{"formula": "LiNbO3-type MgSiO3", "measured": "MgSiO3 (enstatite, Pbca): band gap = 8.8 eV (300 K, normal-incidence specular reflectance)", "xc": "HSE06@PBE", "calculated lowest direct bandgap [eV]": 7.071}